r²SCAN+rVV10 gives NpCdTlCl6 in P-31c, No. 163 an electron density of states mass of 18 m_e, an effective density of conduction states at 300 K of 1.9e+21 per cm³, a distance to the next conduction band of its spin of 0.00 eV, a distance to the conduction bottom of the other spin of 0.34 eV, a hole density of states mass of 18 m_e and an effective density of valence states at 300 K of 1.9e+21 per cm³.

r²SCAN+rVV10 gives Na3Pm3HfS8 in R-3m an electron density of states mass of 0.66 m_e, an effective density of conduction states at 300 K of 1.4e+19 per cm³, a distance to the next conduction band of 0.26 eV, a hole mass of 1.3 m_e, a hole density of states mass of 3.9 m_e and an effective density of valence states at 300 K of 1.9e+20 per cm³.

r²SCAN+rVV10 predicts that AsTeCl in P3m1 has an electron density of states mass of 0.25 m_e, an effective density of conduction states at 300 K of 3.2e+18 per cm³, a distance to the next conduction band of 0.59 eV, a hole mass of 0.84 m_e, a hole density of states mass of 1.7 m_e and an effective density of valence states at 300 K of 5.6e+19 per cm³.

r2SCAN predicts that OsSm2LiO6 in P2_1/c, No. 14 has an electron density of states mass of 4.1 m_e, an effective density of conduction states at 300 K of 2.1e+20 per cm³, a distance to the next conduction band of its spin of 0.03 eV, a hole mass of 3.0 m_e, a hole density of states mass of 3.1 m_e and an effective density of valence states at 300 K of 1.4e+20 per cm³.

r²SCAN+rVV10 gives CdRb2Br4 in P2_1/m, No. 11 an electron density of states mass of 0.43 m_e, an effective density of conduction states at 300 K of 7.1e+18 per cm³, a distance to the next conduction band of 1.00 eV, a hole mass of 1.2 m_e, a hole density of states mass of 3.6 m_e and an effective density of valence states at 300 K of 1.7e+20 per cm³.

r²SCAN+rVV10 predicts that Y4Te2SeS4 in C2/m, No. 12 has an electron density of states mass of 1.3 m_e, an effective density of conduction states at 300 K of 3.8e+19 per cm³, a distance to the next conduction band of 0.54 eV, a hole mass of 0.84 m_e, a hole density of states mass of 1.4 m_e and an effective density of valence states at 300 K of 4.1e+19 per cm³.

r²SCAN+U predicts that CaFe2O10As2 in C2/m, No. 12 has an electron density of states mass of 13 m_e, an effective density of conduction states at 300 K of 1.2e+21 per cm³, a distance to the next conduction band of its spin of 0.00 eV, a hole mass of 2.9 m_e, a hole density of states mass of 3.3 m_e and an effective density of valence states at 300 K of 1.5e+20 per cm³.

r²SCAN+U gives KNaV4O9·2H2O in C2/c, No. 15 an electron density of states mass of 10 m_e, an effective density of conduction states at 300 K of 8.2e+20 per cm³, a distance to the next conduction band of its spin of 0.14 eV, a hole mass of 12 m_e, a hole density of states mass of 13 m_e and an effective density of valence states at 300 K of 1.2e+21 per cm³.

r2SCAN gives La2C3N6 in R-3c, No. 167 an electron density of states mass of 1.7 m_e, an effective density of conduction states at 300 K of 5.4e+19 per cm³, a distance to the next conduction band of 0.03 eV, a hole mass of 3.3 m_e, a hole density of states mass of 14 m_e and an effective density of valence states at 300 K of 1.3e+21 per cm³.

r²SCAN+rVV10 predicts that Cs2LaBiSe4 in P2/m has an electron density of states mass of 0.50 m_e, an effective density of conduction states at 300 K of 8.8e+18 per cm³, a distance to the next conduction band of 0.72 eV, a hole mass of 0.75 m_e, a hole density of states mass of 1.0 m_e and an effective density of valence states at 300 K of 2.6e+19 per cm³.

r²SCAN+rVV10 predicts that Ba2ZnP2 in Ibam has an electron density of states mass of 0.55 m_e, an effective density of conduction states at 300 K of 1e+19 per cm³, a distance to the next conduction band of 0.11 eV, a hole mass of 0.55 m_e, a hole density of states mass of 2.8 m_e and an effective density of valence states at 300 K of 1.2e+20 per cm³.

r²SCAN+rVV10 gives ULiI4Cl2 in C2, No. 5 an electron density of states mass of 17 m_e, an effective density of conduction states at 300 K of 1.7e+21 per cm³, a distance to the next conduction band of its spin of 0.00 eV, a hole mass of 1.7 m_e, a hole density of states mass of 3.5 m_e and an effective density of valence states at 300 K of 1.6e+20 per cm³.